Calculated properties

Calculations on Ga-site Fe complexed with Ga-site Ge (Fe$_\text{Ga}$–Ge$_\text{Ga}$) in wurtzite GaN in P6$_3$mc (charge +1, spin 5/2, about Cs symmetry, nucleus: Ga with 4 N at 1.95 Å, 3.19 Å from the atom with the most spin) with r2SCAN on HSE06 geometries yield a nuclear quadrupole coupling constant (NQCC) of gallium-69 of 2.66 MHz and a N↑ − N↓ in the atom's Voronoi cell of 0.012 electrons. Calculations on Ir(CH$_2$CHCH$_2$)(CO)$_3$* → Ir(CH$_2$CHCH)(CO)$_3$* + H* on Ir(211) precovered with 7.7 CO/nm² (supercell area of 1.82 nm²) with r2SCAN+rVV10//rev-vdW-DF2 (remark: the same calculation in rev-vdW-DF2 missed its lab check on clean surfaces' barriers; an adsorbed state may be short-lived; it may split as it lands; only an estimate, as no saddle converged) yield an activation energy from the adsorbed reactant of 1.16 eV. With harmonic transition-state theory on r2SCAN+rVV10//rev-vdW-DF2, we obtain for the decomposition Si(CH$_3$)$_3$(N(C(CH$_3$)(NCH$_3$))(CH$_3$))(a) → Me-amd(a) + Si(CH$_3$)$_3$(a) on Co (0001) (Me-amd: N,N'-dimethylacetamidinate) (remark: the same calculation in rev-vdW-DF2 missed its lab check on barriers) a lg(k$_{fwd}$/s⁻¹) at 200 °C of 2.6, a lg(k$_{fwd}$/s⁻¹) at 300 °C of 4.4, a lg(k$_{fwd}$/s⁻¹) at 400 °C of 5.6, a log10 k$_b$ (s⁻¹ per site, unit coverages) at 300 °C of -3.9 and a reactive sticking coefficient at 300 °C (log10) of -2.4. Calculations on Y substituting for Mo in amorphous MoN (avg. over sites) with DFT-r2SCAN (remark: not checked against measurements; a learned potential made the glass; other atoms move most in some hops; some hops don't start from their lowest state; the glass settled further at some sites; sites were chosen for an easy hop of the host's atom) yield a vacancy-mediated migration barrier into an adjacent Mo vacancy of 0.61 eV. Calculations on AlP (F-43m) with Zn replacing 1.56% of the Al atoms (3.8×10²⁰ cm⁻³) (periodic neutral impurities, r2SCAN lattice of the undoped host, spin-orbit coupling neglected) with LAK on r2SCAN geometries (remark: not checked against measurements) yield a band velocity at E$_F$ normalised to the undoped value after correction for band folding by the dopant array of 0.86, an unfolded-band spectral weight at k$_F$ of 71 %, a Zn character of the band at the Fermi surface of 5.1 % and a contribution of the replaced host atom to the band at the Fermi surface before doping of 0.3 %. With r2SCAN ΔSCF, we obtain for the O atom (of those within 4 Å) whose 1s level changes most at an O vacancy (charge 0) in amorphous multicomponent oxide with In, Ga and Zn cations in a mole ratio of 3:2:1 (remark: not checked against measurements; a learned potential made the glass; some sites may ionize in a larger cell; some sites aren't minima in HSE06; some sites include a lasting rearrangement of the glass) a site-averaged O 1s CLS (32 sites, site BE minus mean O BE in the defect-free film) of -0.07 eV, an O 1s chemical shift with respect to the average O 1s binding energy in the defect-free film, lowest of 32 sites of -1.23 eV, an O 1s chemical shift with respect to the average O 1s binding energy in the defect-free film, highest of 32 sites of 0.82 eV, a 1-standard-deviation spread of the O 1s XPS chemical shift over 32 sites of 0.42 eV, a relative O 1s binding energy (O mean in the defect-free film set to zero), mean across the 7 sites with 2 In + 1 Ga coordination of -0.06 eV and an O 1s XPS binding-energy shift from the element's average in the defect-free film (mean over the 3 sites 3-fold coordinated by In) of -0.30 eV. Calculations on the aqueous cleavage of the Si-O bond of Si(OH)2F-OH by OH⁻ (3 further explicit waters, etchant at 1 mol/L, associative path) with r2SCAN-D4/SMD//B3LYP-D4 (remark: this method missed its lab check; the change with temperature is unreliable) yield a common logarithm of the transition-state theory (TST) rate per bond per second in 1 molar etchant at 80 °C of 5.7. With r2SCAN on HSE06 geometries, we obtain for O-site F complexed with O-site F (F$_\text{O}$–F$_\text{O}$) in hafnon (HfSiO$_4$) (charge +1, spin 1/2, about C2 symmetry, nucleus: O with 1 Si at 1.63 Å and 2 Hf at 2.13 to 2.24 Å, 3.41 Å from the atom with the most spin, mean of 2 alike) (remark: this charge is never the stable one; in a test radical the isotropic part was over 25% off the all-electron value) a ¹⁷O isotropic hyperfine coupling constant of -13.9 MHz and an axial component of the ¹⁷O hyperfine tensor, (A∥ − A$_{iso}$)/2 of -2.73 MHz. Calculations on a surface Hf atom (bonded to 3 O and 3 F, and to O of the adsorbate; 2.6 Å below the adsorbate-free surface's top heavy atom) beside intact adsorbed HCOOH on a-HfO$_2$ (6.7 F/nm²) (adsorbed at an areal density of 0.84/nm²) with r2SCAN on r2SCAN+rVV10 geometries (remark: one small patch, and a learned potential made the glass; the surface is metastable, as it has a lower form; at best metastable, as a reacted form is lower; a bond of the surface opens) yield an atoms-in-molecules (AIM) charge on Hf in the ground state of 2.71 e and a Bader charge of Hf with the core hole (hole charge included) of 2.89 e. With r2SCAN on r2SCAN+rVV10 geometries, we obtain for F-doped 2H-WS$_2$ (P63/mmc) with 1% of S sites substituted (3.7×10²⁰ cm⁻³) (bulk layered crystal, periodic neutral dopants, undoped r2SCAN+rVV10 lattice, site symmetry m, no SOC) (remark: not checked against measurements; another form is close in energy, and other methods may prefer it) a total spin moment per impurity of 1 Bohr magnetons, a local magnetic moment of F of 0.05 Bohr magnetons and a magnetic moment on the atoms neighboring F of 0.68 Bohr magnetons. Calculations on the reaction SiH3* → SiH2* + H* (further dissociation; following SiH3(NiPr2) → SiH3* + NiPr2*; the grafted Si is bonded to one Ge of the surface) on bare Ge(100), with buckled dimers (p(2×2)) (1.28 nm² cell) with r2SCAN+rVV10 (remark: not checked against measurements; a state may be no true minimum) yield a ΔE$_{rxn}$ of 0.26 eV. With PBE0-D3(BJ)/SMD//B3LYP-D4, we obtain for the aqueous cleavage of the Si-O bond of SiF3-OSi(OH)3 (a cluster model of SiO2) by HF (4 further explicit waters, etchant at 1 mol/L, associative path) (remark: this method missed its lab check) a G(TS4) − G(separated reactants) for Si-O cleavage at 25 °C of 16.7 kJ/mol and a Gibbs free energy of the product complex relative to the separated reactants at 25 °C of 1.6 kJ/mol.